Simulation summary

We ran GGA-PBEsol on a germanium-for-indium substitution (Ge$_{In}$) (next to 4 P) in rhombohedral ordered In$_{0.4}$Al$_{0.6}$P$_{0.8}$As$_{0.2}$ (R3m) (1 in every 8 substituted) and found that its ΔE$_{sub}$ is 1.0 eV.
When an aluminum-for-scandium substitution (Al$_{Sc}$) in rhombohedral InScGa$_{2}$O$_{6}$ (R3) (1 in every 4 substituted) is calculated with r²SCAN, the ΔE$_{sub}$ is 1.7 eV.
When a niobium-for-tungsten substitution (Nb$_{W}$) in trigonal ordered W$_{0.5}$Mo$_{0.5}$Se$_{1.5}$Te$_{0.5}$ (P3m1) (1 in every 4 substituted) is calculated with GGA-PBE (remark: doubtful: it includes the strain energy of another functional's geometry), the ΔE$_{sub}$ is -0.9 eV.
We ran GGA-PBEsol on Zr substituting for In (site 1 of 2) in Y2Sc3In2N7 (Imm2) (1 in 4) (remark: doubtful: it includes the strain energy of another functional's geometry) and found that its ΔE$_{sub}$ is -4.3 eV.
When a silicon-for-antimony substitution (Si$_{Sb}$) in trigonal In$_{2}$AlAs$_{2}$Sb (P3m1) (-1.6% biaxial strain in the (0001) plane (indexed on the ordered cell), 1 in 4) is calculated with DFT-LDA (remark: doubtful: it includes the strain energy of another functional's geometry), the ΔE$_{sub}$ is 0.5 eV.
When a barium-for-potassium substitution (Ba$_{K}$) (19-fold site) in orthorhombic ordered KAg$_{4}$Te$_{1.5}$Se$_{1.5}$ (Pmm2) (1 in every 4 substituted) is calculated with GGA-PBEsol, the ΔE$_{sub}$ is -2.0 eV.
When a gallium-for-niobium substitution (Ga$_{Nb}$) in trigonal NbSi$_{3}$C$_{4}$ (P3m1) (1 in every 4 substituted) is calculated with GGA-PBEsol, the ΔE$_{sub}$ is 0.0 eV.
When a magnesium-for-indium substitution (Mg$_{In}$) in CuAu-type In$_{0.5}$Ga$_{0.5}$P (1 in every 8 substituted) is calculated with PBEsol+D3(BJ) (remark: doubtful: it includes the strain energy of another functional's geometry), the ΔE$_{sub}$ is 0.2 eV.